DFT results

r2SCAN+U run on Pb₂NiWO₆ [Fm-3m, No. 225] finished: largest atomic magnetic moment = 1.72 μB, magnetic polarization J = 0.00 T, energy change from FM to the most stable non-FM ordering = -13 meV per magnetic atom
r²SCAN run on Sr₃PrMn₄O₁₂ [Amm2, No. 38] finished: ΔHf = -2.71 eV atom⁻¹